Computed values

ordered W0.25Mo0.75S2 (Imm2) (-0.75% isotropic strain within the (010) plane) was studied in GFN1-xTB (tight binding) (remark: doubtful: it relaxed to a cell whose proportions differ from the given one's by over 8%), where its volume equals 17.4 Å^3/atom.
Within DFT (PBE), CaZn3O4 (Cm) is found to have a volume of 13.7 Å^3/atom.
HfTiN (Cmmm) was studied in DFT (PBE), where its volume equals 13.9 Å^3/atom.
Within DFT (PBEsol), ordered In0.6Al0.4P (I-4m2) is found to have a volume of 23.3 Å^3/atom.